Calculated properties

We ran r²SCAN+rVV10 on monoclinic KCsSiSe₂S [C2/m, monoclinic] and found that its average volume per atom is 32.0 Å³/atom.
We ran r2SCAN on CdRuTeO6 [P-31c] and found that its basal-plane hole effective mass is 2.3 mₑ.
When orthorhombic In₉Ni₄Sm₁₁ [Cmmm, orthorhombic] is calculated with r2SCAN, the electron occupation of the 5p subshell per indium atom is 2.2 and the occupied In 5p band center relative to the Fermi level is -1.99 eV.
We ran r²SCAN+U on rhombohedral NiZnY₂O₆ [R3̄, rhombohedral] and found that its basal-plane hole effective mass is 1.9 mₑ and its hole effective mass along [001] is 1.6 mₑ.